First-principles data

unsupported 4-cation-layer (001) slab cleaved from ferroelectric o-ZrO2 (Pca21), polarized along c, with OH⁻ and H⁺ bound to the positive and negative surfaces respectively, each at a coverage of 1 per 27 Å² / r2SCAN+rVV10 (remark: not checked against measurements) / mean bond length of O bound to 2 cations (at the polarization's positive face): 2.00 Å / mean Bader charge of O bound to 2 cations (at the polarization's positive face): -1.29 e / mean bond length of O bound to 4 cations (at the polarization's positive face): 2.22 Å / mean Bader charge of O bound to 4 cations (at the polarization's positive face): -1.37 e / mean bond length of OH bound to 2 cations (at the polarization's positive face): 2.25 Å / mean Bader charge of OH bound to 2 cations (at the polarization's positive face): -0.71 e
the reaction HI* + Cl* → HCl* + I* on Ru(0001) precovered with 7.9 Cl per nm², 1.02 nm² cell / r2SCAN+rVV10//rev-vdW-DF2 (remark: the same calculation in rev-vdW-DF2 missed its lab check on clean surfaces' barriers; the barrier may be too high, as the path starts above the reactants' lowest state) / reverse activation barrier from the separately adsorbed products: 1.31 eV
Mo at the Σ5 (310)[001] symmetric tilt grain boundary in fcc Ir, solute coverage 1.07 atoms/nm² / RPBE (remark: the same calculation in r2SCAN missed its lab check) / segregation energy from its most stable site in bulk Ir (negative if bound) (most stable site): -0.26 eV
hydrogen-terminated 4H-SiC(0001) surface with one H bonded to each topmost Si, reaction Si-H* + MoOCl4 → Si-Cl* + MoHOCl3, lateral cell area: 0.98 nm² / HSE06-D3(BJ)//r2SCAN+rVV10 with a ωB97M-V cluster correction (remark: r2SCAN+rVV10 missed its lab check on barriers; on the hexagonally stacked one of this polytype's two terraces) / transition-state energy (relative to the separated reactants): 1.23 eV
vanadium on Mo's site in free-standing monolayer MoS2 (2H) under 4% biaxial tension / rev-vdW-DF2 (remark: not checked against measurements) / formation energy when neutral (from bcc V and bcc Mo): 0.05 eV
clean TiN(100), surface N atom (bonded to 5 Ti, and to Co of the adsorbate; 0.1 Å below the adsorbate-free surface's top heavy atom) beside intact adsorbed CoCp(CO)2, surface concentration Γ = 0.86 nm⁻² / r2SCAN+rVV10 (remark: partly dissociated, with a bond stretched by over 18%) / shortest bond length N-Ti: 2.07 Å / longest bond length N-Ti: 2.18 Å / bond length N-Co (to the adsorbate): 1.93 Å
amorphous Ga-Zn oxide (Ga:Zn = 1:2), Ga atom (bonded to 4 O at 1.82 to 1.92 Å), defect-free, quenched sample 1 / HSE06 on r2SCAN geometries (remark: such values missed their lab check; a learned potential made the glass) / quadrupole coupling C_Q of ⁷¹Ga: 16.7 MHz
Ti substituting for Rh at the Σ5 (310)[001] symmetric tilt grain boundary in CsCl-type RhAl, substituting for Rh 2.1 Å from the boundary plane, one solute atom per 0.84 nm² / DFT (r2SCAN) (remark: not checked against measurements) / segregation energy from a substitutional site in bulk RhAl (negative if bound): -0.52 eV
aqueous oxidation of the Si-Si bond of Si(GeH3)2(OH)-SiH3 (a cluster model of SiGe) by peracetic acid, multistep oxidation in 1 M etchant with 3 extra explicit solvent waters / ωB97M-V/C-PCM//B3LYP-D4 (remark: this method missed its lab check) / Gibbs energy of the reactant complex relative to the separated reactants (25 °C): 24.5 kJ/mol / Gibbs energy of the first transition state relative to the separated reactants (Si-O forms and 2 H transfers, 25 °C): 88.2 kJ/mol / Gibbs energy of the intermediate relative to the separated reactants (adduct, 25 °C): 86.0 kJ/mol / Gibbs energy of the second transition state relative to the separated reactants (Si-O forms, Si-Si breaks and O-O breaks, 25 °C): 102.3 kJ/mol / Gibbs energy of the product complex relative to the separated reactants (25 °C): -505.2 kJ/mol
HF/TiO2(110) (rutile, 7.8 molecules nm⁻² adsorbed on the clean surface), removal of one surface atom as H2O(g), lateral cell area of 1.15 nm² / HSE06//r2SCAN+rVV10 (remark: not checked against measurements; a rebuilt layer, which a real surface needn't reach; an upper bound; sensitive to the slab's thickness) / removal energy (at the easiest site found, with any ligands taken from the surface): 0.58 eV
α-quartz silica, Fe(Si), charge +1, spin 3/2, about C2 symmetry, nucleus: O with 1 Fe at 1.69 Å and 1 Si at 1.69 Å, 1.69 Å from the atom with the most spin, mean of 2 alike / r2SCAN on HSE06 geometries / quadrupole coupling eQVzz/h of ¹⁷O: -7.15 MHz / net spin on the atom (in its Voronoi cell): 0.114 electrons
a-HfO2 with a surface OH coverage of 6.7 per nm², tricarbonyl(trimethylenemethane)ruthenium adsorbed on a full inhibitor layer of (dimethylamino)trimethylsilane (bound by SiMe3(NMe2) + H* → SiC3H9* + C2H7N; 2.5 per nm²), lateral cell area: 1.19 nm² / transition-state theory on rev-vdW-DF2//r2SCAN+rVV10 (remark: not checked against measurements; one patch of a glass that a learned potential made; with estimated vibrations) / log10 of the rate constant of molecular desorption in s⁻¹ (150 °C): 12.2